DFT results

- ZnAl2B6 (P63/mmc): DFT-HSE06 (remark: doubtful: it includes the strain energy of another functional's geometry) E_form 0.04 eV/atom